| compound | space group | functional | result | experiment |
|---|---|---|---|---|
| CaCuCrTe₃ | P2₁/m | r²SCAN+rVV10 shifted to the HSE06 gap | n∞ 3.48; high-frequency dielectric constant 12.1; n(589 nm) 3.49; static electronic birefringence 0.234; birefringence at 589 nm 0.770; direct absorption edge (α = 1 μm⁻¹) 0.90 eV | - |
| KScCl₄ | Pbcn | r²SCAN+rVV10 shifted to the HSE06 gap | n∞ 1.67; high-frequency dielectric constant 2.78; n(589 nm) 1.70; static electronic birefringence 0.019; birefringence at 589 nm 0.022; Abbe number Vd 34 | - |
| potassium hexaiodotechnetate(IV) | P2₁/c | r²SCAN+rVV10 shifted to the HSE06 gap | n∞ 2.34; high-frequency dielectric constant 5.49; n(589 nm) 3.05; static electronic birefringence 0.013; birefringence at 589 nm 0.130; direct absorption edge (α = 1 μm⁻¹) 2.07 eV | - |
| Rb₃SbH₂ | P1̄ | r²SCAN+rVV10 shifted to the HSE06 gap | n∞ 2.05; high-frequency dielectric constant 4.19; n(589 nm) 2.33; static electronic birefringence 0.055; birefringence at 589 nm 0.241; direct absorption edge (α = 1 μm⁻¹) 2.25 eV | - |
| K₂NaV₅O₁₄·5H₂O | P1̄ | r²SCAN shifted to the HSE06 gap | n∞ 1.93; high-frequency dielectric constant 3.71; n(589 nm) 2.00; static electronic birefringence 0.031; birefringence at 589 nm 0.038; Abbe number Vd 17 | - |
| strontium molybdate | C2/m | r²SCAN shifted to the HSE06 gap | n∞ 1.79; high-frequency dielectric constant 3.19; n(589 nm) 1.82; static electronic birefringence 0.044; birefringence at 589 nm 0.047; Abbe number Vd 33 | SrMoO4 (I41/a): refractive index = 1.91 (at 589 nm) |
| KNaPaCl6 | P-31c | r²SCAN+rVV10 shifted to the HSE06 gap | n∞ 1.61; high-frequency dielectric constant 2.59; n(589 nm) 1.63; static electronic birefringence 0.011; birefringence at 589 nm 0.012; Abbe number Vd 47 | - |
| ordered Rb₀.₅Na₀.₅YF₄ | Pmmm | r²SCAN shifted to the HSE06 gap | n∞ 1.47; high-frequency dielectric constant 2.16; n(589 nm) 1.48; static electronic birefringence 0.007; birefringence at 589 nm 0.007; Abbe number Vd 96 | - |
| C₂₄H₃₈N₆O₄P₂PdS₄ | P1̄ | r²SCAN+rVV10 shifted to the HSE06 gap | n∞ 1.79; high-frequency dielectric constant 3.19; n(589 nm) 1.84; static electronic birefringence 0.333; birefringence at 589 nm 0.405; Abbe number Vd 18 | - |
| Li3PmTb2Se6 | C2/m | r²SCAN shifted to the HSE06 gap | n∞ 2.48; high-frequency dielectric constant 6.16; n(589 nm) 2.67; static electronic birefringence 0.111; birefringence at 589 nm 0.150; direct absorption edge (α = 1 μm⁻¹) 3.34 eV | - |
| chromium sesquisulfide | R3̄c | r²SCAN shifted to the HSE06 gap | n∞ 3.26; high-frequency dielectric constant 10.6; n(589 nm) 4.35; static electronic birefringence 0.060; birefringence at 589 nm 0.569; direct absorption edge (α = 1 μm⁻¹) 1.81 eV | - |
| LaCoN₃ | C2/m | r²SCAN shifted to the HSE06 gap | n∞ 3.03; high-frequency dielectric constant 9.21; n(589 nm) 3.54; static electronic birefringence 1.264; birefringence at 589 nm 1.938; direct absorption edge (α = 1 μm⁻¹) 1.85 eV | - |
| AcFeN₂ | P3₁21 | r²SCAN shifted to the HSE06 gap | n∞ 2.99; high-frequency dielectric constant 8.91; n(589 nm) 3.48; static electronic birefringence 0.122; birefringence at 589 nm 0.252; direct absorption edge (α = 1 μm⁻¹) 2.58 eV | - |
| CsBiNb2O7 | Pmc21 | r²SCAN shifted to the HSE06 gap | n∞ 2.11; high-frequency dielectric constant 4.46; n(589 nm) 2.17; static electronic birefringence 0.038; birefringence at 589 nm 0.032; Abbe number Vd 27 | - |
| C₁₂H₈CdN₁₀S₂ | Aea2 | r²SCAN+rVV10 shifted to the HSE06 gap | n∞ 1.82; high-frequency dielectric constant 3.33; n(589 nm) 1.88; static electronic birefringence 0.223; birefringence at 589 nm 0.247; Abbe number Vd 22 | - |
| RbPt2Te3 | R-3m | r²SCAN+rVV10 shifted to the HSE06 gap | n∞ 3.39; high-frequency dielectric constant 11.5; n(589 nm) 3.66; static electronic birefringence 0.852; birefringence at 589 nm 1.174; direct absorption edge (α = 1 μm⁻¹) 1.02 eV | - |
| Cs₂NaYAt₆ | Fm3̄m | r²SCAN shifted to the HSE06 gap with spin–orbit coupling | n∞ 2.05; high-frequency dielectric constant 4.22; n(589 nm) 2.19; Abbe number Vd 9.0; direct absorption edge (α = 1 μm⁻¹) 3.05 eV; theoretical absorption edge offset above Eg 0.02 eV | - |
| yttrium cobaltite | Pnma | r²SCAN+U shifted to the HSE06 gap | n∞ 2.34; high-frequency dielectric constant 5.48; n(589 nm) 2.47; static electronic birefringence 0.045; birefringence at 589 nm 0.056; Abbe number Vd 12 | - |
| Cs₃NbTeS₃ | R3m | r²SCAN+rVV10 shifted to the HSE06 gap | n∞ 2.11; high-frequency dielectric constant 4.44; n(589 nm) 2.26; static electronic birefringence 0.058; birefringence at 589 nm 0.109; Abbe number Vd 8.1 | - |
| Ba2CoMnAl2F14 | C2/c | r²SCAN+U shifted to the HSE06 gap | n∞ 1.50; high-frequency dielectric constant 2.25; n(589 nm) 1.51; static electronic birefringence 0.006; birefringence at 589 nm 0.007; Abbe number Vd 98 | - |
| RuI₃Br | P2₁/m | r²SCAN+rVV10 shifted to the HSE06 gap | n∞ 3.61; high-frequency dielectric constant 13.0; n(589 nm) 2.52; static electronic birefringence 0.455; birefringence at 589 nm 0.551; direct absorption edge (α = 1 μm⁻¹) 1.00 eV | - |
| Sn₂(PO₄)₂(SO₄) | Cc | r²SCAN shifted to the HSE06 gap | n∞ 1.60; high-frequency dielectric constant 2.56; n(589 nm) 1.61; static electronic birefringence 0.010; birefringence at 589 nm 0.010; Abbe number Vd 64 | - |
| SrSn₄Se₅ | Immm | r²SCAN+rVV10 shifted to the HSE06 gap | n∞ 4.64; high-frequency dielectric constant 21.5; n(589 nm) 4.96; static electronic birefringence 0.896; birefringence at 589 nm 0.615; direct absorption edge (α = 1 μm⁻¹) 0.57 eV | - |
| CaHf₁₅O₃₁ | P1 | r²SCAN shifted to the HSE06 gap | n∞ 2.08; high-frequency dielectric constant 4.31; n(589 nm) 2.11; static electronic birefringence 0.043; birefringence at 589 nm 0.046; Abbe number Vd 47 | - |
| RbTlAu₂I₄ | I222 | r²SCAN shifted to the HSE06 gap with spin–orbit coupling | n∞ 2.29; high-frequency dielectric constant 5.23; n(589 nm) 2.46; static electronic birefringence 0.232; birefringence at 589 nm 0.264; Abbe number Vd 8.8 | - |
| Na₄H₃Cl | R3̄m | r²SCAN shifted to the HSE06 gap | n∞ 1.64; high-frequency dielectric constant 2.69; n(589 nm) 1.68; static electronic birefringence 0.008; birefringence at 589 nm 0.012; Abbe number Vd 22 | - |
| KCuMnS₂ | Cmme | r²SCAN shifted to the HSE06 gap | n∞ 2.23; high-frequency dielectric constant 5.00; n(589 nm) 2.37; static electronic birefringence 0.174; birefringence at 589 nm 0.253; Abbe number Vd 11 | - |
| C₈H₆Cl₄CuN₄ | P2₁/c | r²SCAN+rVV10 shifted to the HSE06 gap | n∞ 1.81; high-frequency dielectric constant 3.29; n(589 nm) 1.86; static electronic birefringence 0.301; birefringence at 589 nm 0.323; Abbe number Vd 27 | - |
| CsCrSnS₄ | Pm | r²SCAN+rVV10 shifted to the HSE06 gap | n∞ 2.39; high-frequency dielectric constant 5.71; n(589 nm) 2.59; static electronic birefringence 0.237; birefringence at 589 nm 0.363; direct absorption edge (α = 1 μm⁻¹) 2.57 eV | - |
| Ag₃(SO₄)F | P4̄3m | r²SCAN shifted to the HSE06 gap | n∞ 1.80; high-frequency dielectric constant 3.23; n(589 nm) 1.83; Abbe number Vd 38; direct absorption edge (α = 1 μm⁻¹) 3.85 eV; theoretical absorption edge offset above Eg 1.26 eV | - |
| CaZnSi3O8 | P-1 | r²SCAN shifted to the HSE06 gap | n∞ 1.59; high-frequency dielectric constant 2.53; n(589 nm) 1.60; static electronic birefringence 0.024; birefringence at 589 nm 0.025; Abbe number Vd 71 | - |
| Ba3SrSb2O9 | P-3m1 | r²SCAN shifted to the HSE06 gap | n∞ 1.96; high-frequency dielectric constant 3.82; n(589 nm) 2.00; static electronic birefringence 0.006; birefringence at 589 nm 0.009; Abbe number Vd 28 | - |